Al₃TaO₇ in C222₁, no. 20 | HSE06@PBE | computed band gap 4.61 eV
Na₄Cr₄PAs₃ in Pmm2, no. 25, +2.4% uniaxial strain along [001] | DFT (PBEsol) | magnetic moment 0.73 μB per atom
NbZrO₄ in P4̄m2, no. 115 | DFT-LDA | density of states within about 0.2 eV of the Fermi level 0.637 states/eV per atom
Mo₂Ru₃Ag₃ in Amm2, no. 38 | MACE-MPA-0 (machine-learned potential) (remark: without LO-TO splitting) | highest zone-center phonon 192 cm⁻¹
Ba4HfO6 in R-3c, on the lattice of Sr4HfO6 | DFT (PBE) | computed smallest direct gap 3.274 eV
V₂NiB in I4̄, no. 82 | DFT (PBE) | formation energy -0.37 eV per atom
BaSrHfTiO6 in Pmm2, -3% biaxial strain in the (001) plane | DFT (PBEsol) | computed smallest direct gap 2.806 eV
W₂MoSi₆ in C222, no. 21, +0.5% biaxial strain in the (001) plane | PET-OMAD-S+D3(BJ) (machine-learned potential) | energy relative to the unstrained cell 0.860 meV/atom | mean in-plane stress, positive in tension 2.098 GPa
AlV₃O₆ in Pm, no. 6 | DFT (PBEsol) | volume 9.9 Å³ per atom
WSTe in R3m, +1% biaxial strain in the (0001) plane, other dimensions held | HSE06@PBE | computed band gap 0.87 eV
Pb3ZrTi2O9 in Pm, +3.6% biaxial strain in the (001) plane, other dimensions held | DFT (PBE) (remark: doubtful) | electron effective mass 1.18 electron masses
PbWS4 in I41/a | DFT (PBE) | computed smallest direct gap 1.076 eV